Computed values

Q: What does MACE-MPA-0 (machine-learned potential) give for trigonal Cl6CoCs2Ni (space group P-3m1, #164)?
A: The V/N is 28.4 Å³ per atom.

Task: estimate the GGA-PBEsol result for monoclinic Al2AsGa2Sb3 (space group Cm, #8).
Answer: compression modulus 57 GPa

Task: estimate the GGA-PBE result for the (100) surface of D022 tantalum trialuminide (5.8 Å thin film).
Answer: average nearest-neighbor distance 2.726 Å, geometric slab thickness excluding atomic radii 3.913 Å and min. internuclear distance 2.687 Å

Q: What does PET-OMAD-S (machine-learned potential) give for the (11-20) surface of rhombohedral GeSSnTe (space group R3m, #160) (4.1 Å thin film)?
A: The surface energy σ is 0.23 J/m².